DFT results

compound	space group	method	heat of formation [eV per atom]	observed
digallium pentatelluride	C2/m	r2SCAN+rVV10	-0.28	-
Hf4C3N	Pm-3m	r2SCAN meta-GGA	-1.35	-
KYO2	R-3m	r2SCAN meta-GGA	-3.02	-
BaSm2PtO5	P4/mbm	r2SCAN meta-GGA	-2.92	-
NaAlP2S6	Fdd2	r2SCAN meta-GGA	-0.78	-
Be5Te3Se2	I-4m2	r2SCAN meta-GGA	-0.62	-
Y2Hf2O5S2	I4/mmm	r2SCAN meta-GGA	-3.39	-
bismuthyl nitrate	Aem2	r2SCAN+rVV10	-0.77	-
Sr7Ir4O15	P21	r2SCAN meta-GGA	-2.13	-
Cs3MnO3	P-1	r2SCAN+U	-1.65	-
AgAlP2S6	C2	r2SCAN+rVV10	-0.54	-
MgBe2N2	P-3m1	r2SCAN meta-GGA	-1.21	-
SrAg2SiSe3S	P1	r2SCAN+rVV10	-0.90	-
vanadium(III) bromide	P-1	r2SCAN+U+rVV10	-1.05	VBr3 (R-3): formation enthalpy -107 kcal/mol (298 K)
Sr2ZnAsP	Cmc21	r2SCAN+rVV10	-1.14	-
ZnGeTeO6	P312	r2SCAN meta-GGA	-1.43	-